Simulation summary

Within PBEsol, GaSbSeTe₂ [Imm2] (remark: doubtful) is found to have a density of states within about 0.4 eV of the Fermi level of 0.371 states/eV per atom.

Within r2SCAN+D3(BJ), a (110)-oriented surface of GaAlP₂ (gallium aluminum phosphide) [I4̄2d] (film 7.7 angstroms in thickness) is found to have an electron affinity of 4.2 eV.